Computed values

Q: What does DFT-r2SCAN give for V$_{3}$Re$_{4}$Mn in Im$\bar{3}$m?
A: The formation energy from the elements is -0.3 eV per atom.

Q: What does DFT-HSE06 give for ZnNiFeGaO$_{5}$ in P3m1?
A: The formation energy from the elements is -1.6 eV per atom.

Q: What does DFT-r2SCAN give for CoRuS$_{4}$ in P2$_{1}$/c?
A: The formation energy from the elements is -0.6 eV per atom.

In the lab, WB (tetragonal, I41/amd) shows a formation enthalpy of -71.1 kJ/mol (298 K).
Q: What does DFT-r2SCAN give for WB in I41/amd?
A: The formation energy from the elements is 0.8 eV per atom.

Q: What does r2SCAN+rVV10 give for Cu$_{5}$MnSe$_{5}$ in I$\bar{4}$m2?
A: The formation energy from the elements is -0.3 eV per atom.

Task: estimate the DFT-r2SCAN result for ScNi3H in Pm-3m.
Answer: formation energy from the elements -0.3 eV per atom

Task: estimate the DFT-r2SCAN result for MgNb2N4 in P-3m1.
Answer: formation energy from the elements -1.0 eV per atom

Q: What does DFT-r2SCAN give for K$_{2}$Nb$_{3}$SbO$_{11}$ in R$\bar{3}$c?
A: The formation energy from the elements is -2.6 eV per atom.

Q: What does DFT-r2SCAN give for La$_{2}$HfO$_{4}$ in P3m1?
A: The formation energy from the elements is -3.4 eV per atom.

Q: What does r2SCAN+U give for SrFe$_{2}$O$_{5}$ in Pbam?
A: The formation energy from the elements is -1.9 eV per atom.

Q: What does DFT-r2SCAN give for FePdP in Pnma?
A: The formation energy from the elements is -0.4 eV per atom.

Q: What does DFT-r2SCAN give for BaMg2P2 in P-3m1?
A: The formation energy from the elements is -1.1 eV per atom.

Task: estimate the DFT-r2SCAN result for MnGa$_{2}$Si$_{3}$ in Pbcn.
Answer: formation energy from the elements 0.0 eV per atom

Task: estimate the DFT-r2SCAN result for Gd$_{3}$Nb$_{4}$O$_{3}$ in P2$_{1}$/m.
Answer: formation energy from the elements -1.8 eV per atom

Task: estimate the DFT-r2SCAN result for Cu$_{2}$Zr$_{2}$O$_{5}$ in P$\bar{1}$ (NSP calculation).
Answer: formation energy from the elements -2.6 eV per atom

Q: What does DFT-r2SCAN give for Sr3TaO5 in P63/m?
A: The formation energy from the elements is -3.1 eV per atom.